DFT results

Q: What does DFT-HSE06 give for a Si dangling bond (backed by three Si) with added F near the interface of SiO2 on Si0.75Ge0.25(001) strained to Si (0.8 Å into the Si0.75Ge0.25 from interface 2) (remark: one site in one model)?
A: The net spin magnetic moment in charge state 0 is 0.00 μB, the shortest interatomic distance from the F atom to a bonded neighbour, Si, charge state 0 is 1.609 Å and the IAO-based partial atomic charge on F at total charge 0 is -0.53 e.

Task: estimate the rev-vdW-DF2 result for an ordered monolayer of the phosphonic acid C11H25O4P (R-PO(OH)2 → RPO3H* + ½ H2, R = 11-hydroxyundecyl) on Au(111) (clean surface) (4.58 molecules per nm², 1 per cell) (remark: this kind of calculation missed its lab check; such changes were mostly too negative; without the herringbone reconstruction).
Answer: ΔWF upon coating -0.92 eV

Task: estimate the DFT-r2SCAN result for the point defect Pb_Zr in monoclinic zirconium(IV) oxide (space group P2_1/c) (net spin 1 μB at charge -1 and 0 μB at charge -2) (remark: one charge is never the lowest (negative U); such values missed their lab check).
Answer: E(q = -1, Req of q = -2) − E(q = -1, Req of q = -1) 0.88 eV, Huang–Rhys factor on the q = -1 potential energy surface, starting from the q = -2 structure 17, effective vibrational quantum ħΩ at charge -1 along the generalized coordinate Q between charge states -1 and -2 45 meV, E(q = -2, Req of q = -1) − E(q = -2, Req of q = -2) 0.91 eV, Huang–Rhys factor on the q = -2 potential energy surface, starting from the q = -1 structure 18 and effective vibrational quantum ħΩ at charge -2 along the generalized coordinate Q between charge states -1 and -2 44 meV

Q: What does DFT-r2SCAN give for decohesion at a (100) layer of bismuth atoms substituting for molybdenum in molybdenum (space group Im-3m) (2.52 Bi per nm² or 1 per 4 primitive cells of the plane, neutral cell, cut between atomic planes 1.58 Å apart, with Bi in the crystal before cleaving) (remark: r2SCAN probably overstates the clean faces' magnetism)?
A: The net Bader charge of bismuth is -0.37 e, the shortest Bi-Mo interatomic distance is 2.823 Å and the elongation along the sheet normal is 0.12 Å.

Task: estimate the LAK on r²SCAN geometries result for an O atom (bonded to 2 In and 1 Zn; to 1 In, 1 Ga and 1 Zn without the defect; 2.72 Å from the defect) at an O vacancy holding two H (charge 0; as two H on metals; the missing O was bonded to 2 In and 2 Ga; nearest metals Ga at 1.6 Å, Ga at 1.9 Å, In at 2.9 Å, In at 3.4 Å and In at 3.5 Å) in a-InGaZnO (In:Ga:Zn = 3:2:1) (remark: such values missed their lab check; a learned potential made the glass; includes a lasting rearrangement of the glass).
Answer: ¹⁷O quadrupole coupling constant (C_Q) -4.36 MHz

Task: estimate the RPBE result for titanium disilicide (space group Cmcm) (C49 structure, axes a < c < b, in tension along [100], other stresses relaxed) (remark: past the first instability in r2SCAN).
Answer: true stress at 15% elongation 20.0 GPa, true stress at 17.5% elongation 20.5 GPa, true stress at 20% elongation 20.2 GPa and true stress at 22.5% elongation 19.5 GPa

Q: What does r²SCAN+rVV10//rev-vdW-DF2 give for the reaction Ti(N(CH3)2)3(Cp)* + H* → Ti(N(CH3)2)3* + CpH* on Si-terminated TiSi(210) (axes b < c < a) (remark: the same calculation in rev-vdW-DF2 missed its lab check; the path may rise further; a lower path, on which other bonds change too, may exist; an H atom lies under the surface at this top, so a lower path may exist; only an estimate, as no saddle converged)?
A: The ETS − EIS, with the reactants adsorbed separately as the initial state is 1.01 eV.

Q: What does rev-vdW-DF2 give for the band of the symmetric N-H stretch of weakly hydrogen-bonded NH2 bonded to Hf and Si (the lower in wavenumber of 2 such; one mode per cell) at the reacting site before the step N-HfCl(NH2)2* + NH3 → N-Hf(NH2)3* + HCl (earlier: HfCl4 binds at N-H and loses Cl as HCl, then NH3 replaces the grafted group's Cl with NH2, releasing HCl (twice)) on β-Si3N4(0001) covered with NH2 (6.0 nm⁻²) and NH (6.0 nm⁻²) (1.5 nm² cell) (remark: such values missed their lab check in r2SCAN+rVV10)?
A: The vibrational frequency in the harmonic approximation is 3274 cm^-1.

Q: What does PBEsol on HSE06 geometries give for Zr on Al's site next to a vacancy of Al in wurtzite AlN (space group P63mc) (charge -1, spin 1/2, about C1 symmetry, nucleus: Zr with 5 N at 1.93 to 2.52 Å, part of the defect, 4.27 Å from the atom with the most spin) (remark: the isotropic part is numerically unsure by about 3 MHz; the isotropic part lacks core polarization)?
A: The ⁹¹Zr isotropic hyperfine coupling constant is 0.14 MHz.

Q: What does LAK on r²SCAN geometries give for AlAs (F-43m) with Sn replacing 1.56% of the Al atoms (3.4×10²⁰ cm⁻³) (periodic array of neutral dopants, at the undoped r2SCAN lattice, no spin-orbit coupling) (remark: not checked against measurements)?
A: The calculated intrinsic band gap of the host material is 2.168 eV.

Task: estimate the r²SCAN+rVV10 result for the band of the umbrella of CH3 bonded to N (4 modes per cell) at the reacting site after the step O-SiMe3* + ZrCp(NMe2)3 → O-Zr(C5H5)(NMe2)2* + SiMe3(NMe2) (earlier: SiMe3(NMe2) binds at O-H and loses NMe2 as HNMe2) on α-cristobalite SiO2(101) slab bearing 4.9 single silanols (≡Si-OH) per square nanometer of surface (1.6 nm² cell) (remark: such values missed their lab check in r2SCAN+rVV10; the product may have lower forms).
Answer: intensity-weighted centroid of the harmonic frequencies 1440 cm^-1 and harmonic band position after H → D exchange 1078 cm^-1

Q: What does HSE06 (relaxed in HSE06) give for interstitial H in amorphous In-Al oxide (In:Al = 2:1) (remark: a learned potential made the glass; not checked against measurements; some of its traps are shallow in r2SCAN, and may ionise in a larger cell)?
A: The σ[E(OH + 2 adjacent trapped e⁻) − E(hydride)] across sites for q = -1 is 0.43 eV.

Q: What does DFT-HSE06 give for La on Hf's site next to Ta on Hf's site in monoclinic HfO2 (space group P21/c) (in its lowest form at each charge) (remark: the supercell may bias an open shell's anisotropy; its two charges lie on unlike sites or axes; not checked against measurements)?
A: The defect level E(+1/0) − Ev, hydrostatic strain with ΔV/V₀ = -1.5% is 0.601 eV, the defect level E(+1/0) − Ev, hydrostatic strain with ΔV/V₀ = +1.5% is 0.636 eV, the (+1/0) charge transition level above the VBM at -2% biaxial strain in the (001) plane is 0.714 eV, the (+1/0) charge transition level above the VBM at +2% biaxial strain in the (001) plane is 0.525 eV, the (+1/0) charge transition level above the VBM at -1% strain under uniaxial stress along [100] is 0.674 eV and the (+1/0) charge transition level above the VBM at +1% strain under uniaxial stress along [100] is 0.537 eV.

Task: estimate the DFT-r2SCAN result for the point defect Re_Mg in ordered Mg0.5Zn0.5O (space group Pmc2_1) (an ordered alloy).
Answer: d_min(Re–O), q = +3 1.86 Å, distance of the Re atom from the lattice site, charge +3 0.34 Å, d_min(Re–O), q = 0 1.87 Å and distance of the Re atom from the lattice site, charge 0 0.45 Å

Q: What does LAK on r²SCAN geometries give for a Ga atom (bonded to 4 O; 2.44 Å from the defect) at an O vacancy (charge +2; the missing O was bonded to 2 Ga and 1 Zn; nearest metals Ga at 2.0 Å, Ga at 2.4 Å, Zn at 2.7 Å, Ga at 3.5 Å and Ga at 3.7 Å) in amorphous gallium zinc oxide with an atomic Ga:Zn ratio of 1:1 (remark: such values missed their lab check; a learned potential made the glass)?
A: The ⁷¹Ga QCC (C_Q) is -12.2 MHz.

Task: estimate the RPBE on r²SCAN geometries result for the point defect Pd_Nb in niobium trialuminide (space group I4/mmm) (rich limits set by the pure elements or spontaneous vacancies, ignoring other compounds) (remark: not checked against measurements).
Answer: Pd impurity formation energy in the Nb-rich limit, referenced to bulk Pd 0.51 eV and Pd impurity formation energy in the Al-rich limit, referenced to bulk Pd -1.16 eV

Task: estimate the HSE06-D3(BJ)//r²SCAN+rVV10 with a ωB97M-V cluster correction result for the reaction N-H* + Ti(NMe2)4 → N-Ti(NMe2)3* + HNMe2 (first ligand exchange) on NH2-functionalized Si(100)-(2×1) with one NH2/H pair on each dimer, identically oriented throughout the row (1.18 nm² cell) (remark: not checked against measurements).
Answer: pre-reaction adsorption energy (negative = energetically favorable) -0.73 eV, ΔE from infinitely separated reactants to infinitely separated products -0.65 eV, energy change on going from infinitely separated reactants to surface-bound products, before any desorb -0.71 eV and energy of desorption of the volatile reaction product 0.06 eV

Q: What does HSE06 on r²SCAN geometries give for an O atom (bonded to 1 In, 1 Ga and 1 Zn at 1.82 to 2.08 Å) in a-InGaZnO (In:Ga:Zn = 2:1:3) (defect-free, quenched sample 4) (remark: such values missed their lab check; a learned potential made the glass)?
A: The ¹⁷O quadrupole coupling constant (C_Q) is 4.99 MHz.

Task: estimate the r²SCAN+rVV10 result for one NH3 molecule in a-TiSi2O6 (at one cell's lowest site, centred 2.28 Å from the nearest atom of the undisturbed glass, closest contact N to Si 1.95 Å, at rest) (remark: a learned potential made the glass).
Answer: 7th highest harmonic frequency of the guest (host atoms fixed) 830 cm^-1, 8th highest harmonic frequency of the guest (host atoms fixed) 820 cm^-1, 9th highest harmonic frequency of the guest (host atoms fixed) 430 cm^-1, 10th highest harmonic frequency of the guest (host atoms fixed) 330 cm^-1, 11th highest harmonic frequency of the guest (host atoms fixed) 250 cm^-1 and 12th highest harmonic frequency of the guest (host atoms fixed) 220 cm^-1

Task: estimate the rev-vdW-DF2 result for the reaction Ni(CH2CHCH2)2* → Ni(CH2CHCH2)(CH2CHCH)* + H* on Ni-terminated δ-Ni2Si(100) (axes b < a < c) precovered with 2.9 N(CH3)2 per nm² (1.05 nm² cell) (remark: this method missed its lab check on clean surfaces' barriers; the layer rearranges into a higher form than its reference, and a lower one may exist).
Answer: energy of the activated complex relative to the reactant in the gas phase -0.71 eV

Q: What does harmonic transition-state theory on optB88-vdW//rev-vdW-DF2 give for AlI3* → AlI2* + I* on Al/Rh-terminated RhAl(110) with 3.0 preadsorbed CH2CHCH2 per nm² (1.01 nm² cell) (remark: the same calculation in rev-vdW-DF2 missed its lab check on clean surfaces' barriers; no saddle, and the path may rise further; may be too fast, as any rise to the separated fragments isn't counted)?
A: The decadic logarithm of the forward rate coefficient in s⁻¹ at 200 °C is 4.1, the decadic logarithm of the forward rate coefficient in s⁻¹ at 300 °C is 5.6, the decadic logarithm of the forward rate coefficient in s⁻¹ at 400 °C is 6.6 and the log10 of the reactive sticking coefficient at 300 °C, neglecting site blocking by the layer is 0.0.

Task: estimate the r²SCAN+rVV10 on rescaled rev-vdW-DF2 geometries result for outward diffusion of B at the Ir(100) surface (1.7 B atoms/nm², from its most stable site 2.15 to 4.3 Å deep to that up to 2.15 Å deep) (remark: not checked against measurements; the real surface reconstructs, unlike this one; the saddle leads to a state with a displaced host atom; not the effective barrier, as the route passes a lower minimum that would trap the atom).
Answer: ETS − EIS without zero-point energy 1.59 eV

Task: estimate the DFT-r2SCAN result for monolayer α-In2Se3-type Al2SSe2 whose planes run S, Al, Se, Al, Se from the bottom (the polar form is the one with its fourfold metal below, in a form that is polar, but stacked as AbBaC, on its own relaxed lattice) (remark: not checked against measurements).
Answer: total energy referenced to the polar state -4.92 meV per 5-atom cell

Q: What does DFT-PBEsol give for the open step along [11-2] on the (111) surface of CoSi2 (fluorite structure, unreconstructed, terrace ending in a whole Si-Co-Si layer, one layer high, from the vicinal (597) surface with terraces 13.2 Å wide, third lowest-energy edge termination in PBEsol at midway chemical potentials, whose least coordinated atom is Co with 4 neighbours, with 1 fewer Si atom per period than the crystal and its terraces would have, for the Co atom with 4 neighbours within 2.76 Å)?
A: The displacement u⊥ from the bulk lattice site (normal to the vicinal plane, positive outwards) is -0.16 Å, the average relative bond-length change Δd/d_bulk is -2.8 % and the occupied d-band center relative to the Fermi level is -1.56 eV.